monoclinic hafnium dioxide, Lu dopant on a Hf site neighboring a Nb dopant on a Hf site, charge +1, spin 1/2, about C1 symmetry, nucleus: Nb with 7 O at 1.89 to 2.25 Å, part of the defect, 3.7 Å from the atom with the most spin | HSE06 (remark: not checked against measurements; the sign means little, as η is near 1) | quadrupole coupling eQVzz/h of ⁹³Nb -67.6 MHz | field-gradient asymmetry η 0.90